DFT results

1. rutile ZnF2 in P42/mnm: mBJ calculated VBM–CBM gap 6.58 eV; vs measured: band gap = 7.0 eV
2. ordered GaSe<sub>0.5</sub>S<sub>0.5</sub> in R3m, #160, 2D form, 2L: revPBE+D3(BJ)+SOC (remark: doubtful) EA 3.56 eV
3. rhombohedral cesium tribromogermanate in R3m, #160, Ga<sub>Ge</sub>, 1-in-7 replacement: PBE (remark: doubtful: it includes the strain energy of another functional's geometry) substitution energy 0.16 eV
4. ScAgP2S6 in P-31c: LDA calculated minimum vertical band gap 1.704 eV
5. ordered Mg<sub>0.5</sub>Cd<sub>0.5</sub>S in R3m, #160, (11-20) face, 6.1-Å-thick slab: r²SCAN average nearest-neighbor distance 2.415 Å, distance between the top and bottom atomic planes of the slab 4.419 Å, shortest interatomic distance d<sub>min</sub> 2.367 Å
6. Ga<sub>3</sub>Al<sub>3</sub>P<sub>2</sub>As<sub>4</sub> in Cm, #8, Hg<sub>Al</sub> (next to 4 As), with 11.1% mercury: PBE a-axis lattice constant 13.32 Å, lattice parameter b 3.997 Å, c-axis lattice parameter 11.43 Å, avg. dopant–NN distance (4 neighbors) 2.616 Å, volume change per atom 1.163 %
7. ordered GeTe<sub>0.5</sub>Se<sub>0.5</sub> in R3m, #160: PET-OMat-S (machine-learned potential) (remark: without LO-TO splitting) highest Γ-point phonon frequency 206 cm^-1
8. Hg3SSeTe in P3m1, (11-20) surface, 8.9 Å film: SevenNet-l3i5 (machine-learned potential) γ<sub>surf</sub> 0.06 J/m2
9. ScVNi<sub>3</sub>N<sub>5</sub> in Amm2, #38: PBEsol average volume per atom 13.7 Å3/atom
10. HfCo<sub>2</sub>Si in P4/mmm, #123: PET-OMat-S (machine-learned potential) bulk elastic modulus 182 GPa
11. ordered In<sub>0.5</sub>Al<sub>0.5</sub>Sb in R3m, #160, Si<sub>Al</sub>, with 25% silicon: PBE a-axis lattice constant 4.565 Å, c-axis lattice parameter 22.19 Å, avg. dopant–NN distance (4 neighbors) 2.735 Å, volume change per atom 0.461 %
12. BiSc<sub>2</sub>N<sub>3</sub> in Immm, #71, (010) face, 4.8-Å-thick slab: PBE calculated minimum vertical band gap 1.903 eV
13. magnesium metagermanate (MgGeO<sub>3</sub>) in C2/m, #12: PBEsol shortest interatomic distance d<sub>min</sub> 1.719 Å
14. ordered Sn<sub>0.5</sub>Ge<sub>0.5</sub>S<sub>2</sub> in P2/m, #10, 2D form, 2L: PBE+D3(BJ) average nearest-neighbor distance 2.461 Å, thickness between the outermost atoms 8.720 Å, average interlayer distance d 5.801 Å
15. Fe<sub>3</sub>Co<sub>2</sub>Ni in Cmmm, #65, (100) face, 3.9-Å-thick slab: PBE workfunction 4.72 eV
16. CdZn2Te3 in P3m1, (11-20) surface, 8.9 Å film: CHGNet 0.3.0 (machine-learned potential) γ<sub>surf</sub> 0.07 J/m2